DFT results

* rhombohedral bismuth telluride (R-3m), Si atom occupying a Te lattice site (Si_{Te}), 6c site, 3 Bi and 2 Te neighbors at an average distance of 3.36 Å: r2SCAN+rVV10 Bader charge of the Si atom (defect charge +4) 0.46 e, Bader charge of the Si atom (defect charge 0) -0.04 e, Bader charge of the Si atom (defect charge -2) -0.18 e